Simulation summary

r²SCAN+rVV10 gives Hf₄Sc₂SrS₁₂ (P3̄1m) a bulk modulus B0 of 42 GPa.